{"compound": "H-precovered Si₀.₅Ge₀.₅(001)-(2×1), reaction site excepted, under −2.0% epitaxial strain to match Si", "system": "reaction Cl* + H* → HCl(g) (recombinative desorption) at the two atoms of one dimer (Ge-Cl and Ge-H), in-plane supercell area 2.36 nm²", "method": "RPBE//r2SCAN+rVV10", "remark": "r2SCAN+rVV10 missed its lab check on barriers; one random arrangement of the alloy", "E_act [eV]": 1.55, "backward barrier from the adsorbed products [eV]": 0.09, "energetic span of the reaction path, desorption included (largest rise from any state to a later one) [eV]": 1.55}
{"compound": "α-cristobalite SiO2(101) with 4.9 single silanols per nm²", "system": "etch step (*O)3Si(OH) + HF(g) → (*O)2SiF(OH) + *OH (HF breaking the Si-O back bond, with a neighbouring group of the surface as the proton's relay), 1.63 nm² cell", "method": "HSE06-D3(BJ)//r2SCAN+rVV10", "remark": "r2SCAN+rVV10 missed its lab check on barriers; a lower path may exist", "intrinsic activation energy (relative to the adsorbed reactant) [eV]": 2.20, "energy of the TS referenced to the separated reactants [eV]": 1.53, "reverse barrier [eV]": 1.24}
{"compound": "bare TiN(100)", "system": "reaction RuCp2 → C10H9Ru* + H* (by C-H scission, on the surface's metal atoms; RuCp2 = bis(cyclopentadienyl)ruthenium), 1.16 nm² cell", "method": "r2SCAN+rVV10", "remark": "this method missed its lab check on barriers", "Ea from the adsorbed state [eV]": 1.51, "transition-state energy referenced to the reactants at infinite separation [eV]": 0.74}
{"compound": "bare Cu(111)", "system": "reaction [C5H4N]* + MoO2Cl2 → Cl* + [C5H4N]MoO2Cl* at a full inhibitor layer of pyridine (bound by pyridine → C5H4N* + ½ H2; 4.7 per nm²), 1.48 nm² cell", "method": "optB88-vdW//r2SCAN+rVV10", "remark": "not checked against measurements; from a constrained structure, not a true saddle; the adsorbed precursor is ionized, so this holds only at about one per cell", "Ea from the adsorbed state [eV]": 1.81}
{"compound": "otherwise clean Si(001)-2×1 having one C atom as dimer partner of the first atom", "system": "reaction H* + H* → H2(g) (recombinative desorption) at neighbouring atoms of two dimers in one row (Si-H and Si-H), in-plane supercell area 2.36 nm²", "method": "RPBE//r2SCAN+rVV10", "remark": "r2SCAN+rVV10 missed its lab check on barriers", "E_act [eV]": 1.97, "backward barrier from the adsorbed products [eV]": 0.60}
{"compound": "OH-covered a-InGaZnO₄ with 6.9 OH nm⁻²", "system": "reaction O-H* + HfCl4 → O-HfCl3* + HCl (first ligand exchange), in-plane supercell area 1.16 nm²", "method": "r2SCAN+rVV10", "remark": "this method missed its lab check on barriers; a more strongly bound state lies off this path; one patch of a glass that a learned potential made", "activation barrier from the adsorbed state [eV]": 1.14, "energetic span of the reaction path, desorption included (largest rise from any state to a later one) [eV]": 1.33}
{"compound": "β-Si₃N₄(0001) with 6.0 OH/nm² and 6.0 NH/nm²", "system": "reaction Mo(MeCp)(CO)2(NO) → Mo(MeCp)(CO)(NO)* + CO (Mo(MeCp)(CO)2(NO) = dicarbonyl(methylcyclopentadienyl)(nitrosyl)molybdenum), in-plane cell area 1.50 nm²", "method": "HSE06-D3(BJ)//r2SCAN+rVV10", "remark": "r2SCAN+rVV10 missed its lab check on barriers; a lower path may exist; the slab has a lower form", "Ea from the adsorbed state [eV]": 1.56, "transition-state energy referenced to the reactants at infinite separation [eV]": 0.74}
{"compound": "hydroxylated (-111) surface of monoclinic ZrO₂, with 4.5 bridging OH groups per nm²", "system": "reaction O-H* + SiMe2(NMe2)2 → O-SiMe2(NMe2)* + HNMe2 (SiMe2(NMe2)2 = bis(dimethylamino)dimethylsilane), in-plane cell area 1.33 nm²", "method": "optB88-vdW//r2SCAN+rVV10", "remark": "r2SCAN+rVV10 missed its lab check on barriers; includes a rearrangement of the surface", "Ea from the adsorbed state [eV]": 0.87}
{"compound": "clean Mo(110)", "system": "etch step CCl4(g) → CCl (on 3 Mo) + 3 Cl (each on 3 Mo) (CCl4 breaking its C-Cl bond), 1.12 nm² slab cell", "method": "r2SCAN+rVV10", "remark": "not checked against measurements; no saddle was found", "reaction barrier with respect to the path's starting point [eV]": 0.00}
{"compound": "(2×1)-reconstructed Si(100) carrying one Cl on every dimer atom", "system": "etch step (*Si)2(*SiCl)Si• + IF5(g) → (*Si)2(*SiCl)SiF + IF4(g) (the dangling bond taking F from IF5), 1.18 nm² slab cell", "method": "HSE06-D3(BJ)//r2SCAN+rVV10 with a CCSD(T) cluster correction", "remark": "this method missed its lab check on barriers; semilocal DFT tends to lower or remove radicals' barriers", "intrinsic activation energy (relative to the adsorbed reactant) [eV]": 0.54, "energy of the TS referenced to the separated reactants [eV]": 0.28}
{"compound": "amorphous Ta2O5 with 4.7 OH per nm²", "system": "reaction O-H* + Ru(dmbd)(CO)3 → O-Ru(CO)3(dmbd·H)* (Ru(dmbd)(CO)3 = tricarbonyl(2,3-dimethylbutadiene)ruthenium), 1.27 nm² cell", "method": "optB88-vdW//r2SCAN+rVV10", "remark": "r2SCAN+rVV10 missed its lab check on barriers; a lower path may exist; one patch of a glass that a learned potential made; the slab has a lower form", "Ea from the adsorbed state [eV]": 0.96, "transition-state energy referenced to the reactants at infinite separation [eV]": -0.35}
{"compound": "H-passivated Ge(110)", "system": "reaction GeH2(g) + H* → GeH3* (insertion in a surface bond) at a surface Ge atom, in-plane supercell area 1.36 nm²", "method": "RPBE//r2SCAN+rVV10", "remark": "not checked against measurements", "activation barrier from the adsorbed state [eV]": 0.13, "apparent barrier referenced to separated reactants [eV]": -0.35, "reverse barrier [eV]": 1.29}